{"compound": "Pt2Al", "space_group": "Pnma", "method": "PET-OMat-S (machine-learned potential)", "volume [Å3/atom]": 14.9}
{"compound": "Cu3V2O8", "space_group": "P21/c", "system": "S substituting for O (site 1 of 4), 1 in 16", "method": "PBEsol+DMFT", "remark": "not the ground state", "highest long-lived on-site d-electron moment in the paramagnetic (PM) phase [Bohr magnetons]": 0.912, "maximum instantaneous local moment of a d shell [Bohr magnetons]": 0.982}
{"compound": "AuSnInSe3 (gold tin indium selenide)", "space_group": "No. 63", "method": "DFT-HSE06", "calculated width of the largest electronic gap close to EF [eV]": 0.848, "calculated energy gap between occupied and unoccupied states [eV]": 0.848}
{"compound": "Sr3LaPt8", "space_group": "Cm", "system": "neutral Sr vacancy (next to 3 La, 12 Pt and 1 Sr), 36-atom cell, from the pure elements", "method": "PET-MAD-S 1.6 (machine-learned potential)", "energy of formation [eV]": 1.67}
{"compound": "beta-SrCN2 (10-10) surface", "system": "3.4 Å film", "method": "r2SCAN+SOC", "electron affinity [eV]": 2.18}
{"compound": "Li4CuCl5 (lithium copper chloride)", "space_group": "No. 160", "system": "neutral Cl vacancy defect (VCl) (site 4 of 5), 40-atom cell", "method": "HISS", "remark": "doubtful", "calculated width of the largest electronic gap close to EF [eV]": 2.070}
{"compound": "intermetallic Co4Ni3 (0001) surface", "space_group": "No. 176", "system": "9.9 Å film", "method": "DFT-PBEsol", "work function Φ [eV]": 5.17}
{"compound": "intermetallic Sr5Ga2Sn", "space_group": "No. 69", "system": "neutral Ga vacancy defect (VGa), 32-atom cell, from the pure elements", "method": "DFT-r2SCAN", "energy of formation [eV]": 1.41}
{"compound": "intermetallic MnNi3Ga", "system": "(110)-oriented slab, about 8 Å thick (on the ordered crystal's own axes)", "method": "DFT (LDA)", "work function Φ [eV]": 4.83}
{"compound": "KGeO6I", "space_group": "No. 149", "method": "DFT-PBEsol", "incompressibility [GPa]": 59}
{"compound": "Au2Ga2Sb (gold gallium antimonide)", "space_group": "No. 194", "system": "(0001) surface, 19.2 Å film", "method": "MGGAC", "work function Φ [eV]": 4.31}
{"compound": "BaRuSbO6", "space_group": "P312", "system": "neutral Ba interstitial, 27-atom cell", "method": "PBEsol+SOC", "total spin moment ms of the cell [Bohr magnetons]": 6.92, "highest spin moment of any atom [Bohr magnetons]": 1.719, "highest atom-resolved orbital moment mL in absolute value [Bohr magnetons]": 0.043}